Simulation summary

monoclinic ZrO2, antimony substituting for zirconium, charge 0, spin 1/2, about C1 symmetry, nucleus: O with 3 Zr at 2.15 to 2.23 Å and 1 Sb at 2.30 Å, 2.3 Å from the atom with the most spin by HSE06 (remark: this charge is never the stable one) → smallest-magnitude principal value of the ¹⁷O hyperfine tensor -74.6 MHz, ¹⁷O principal hyperfine coupling constant (middle by magnitude) -74.9 MHz, oxygen-17 hyperfine interaction tensor eigenvalue farthest from zero -133 MHz, A_iso^core(¹⁷O) 15.4 MHz
corundum (Al2O3), indium substituting for aluminum, charge -1, spin 1/2, about C3 symmetry, nucleus: O with 4 Al at 1.80 to 2.03 Å, 4.23 Å from the atom with the most spin, mean of 3 alike by HSE06 (remark: this charge is never the stable one) → smallest-magnitude principal value of the ¹⁷O hyperfine tensor -9.64 MHz, ¹⁷O principal hyperfine coupling constant (middle by magnitude) -9.69 MHz, oxygen-17 hyperfine interaction tensor eigenvalue farthest from zero -11.6 MHz, A_iso^core(¹⁷O) 0.25 MHz
monoclinic HfO2, tin substituting for hafnium, charge +1, spin 1/2, about C1 symmetry, nucleus: O with 1 Sn at 2.16 Å and 2 Hf at 2.17 to 2.24 Å, with the most spin by HSE06 → smallest-magnitude principal value of the ¹⁷O hyperfine tensor 70.2 MHz, ¹⁷O principal hyperfine coupling constant (middle by magnitude) 72.3 MHz, oxygen-17 hyperfine interaction tensor eigenvalue farthest from zero -284 MHz, A_iso^core(¹⁷O) 101 MHz
alpha-quartz SiO2, iridium substituting for silicon, charge -3, spin 1, about C1 symmetry, nucleus: O with 1 Si at 1.56 Å and 1 Ir at 2.00 Å, 2.0 Å from the atom with the most spin by HSE06 (remark: the ground state is unsure) → smallest-magnitude principal value of the ¹⁷O hyperfine tensor 4.91 MHz, ¹⁷O principal hyperfine coupling constant (middle by magnitude) 6.03 MHz, oxygen-17 hyperfine interaction tensor eigenvalue farthest from zero -8.68 MHz, A_iso^core(¹⁷O) 3.63 MHz